Simulation summary

orthorhombic Mg₉Ag₁₁Al₄ [Cmmm, no. 65] by r2SCAN -> Ag 4d PDOS at E_F (states/eV/Ag atom) 0.035, Al 3p PDOS at E_F (states/eV/Al atom) 0.39
BaCd2(AsO4)2 [R-3] by HSE06 -> theoretical bandgap energy 3.80 eV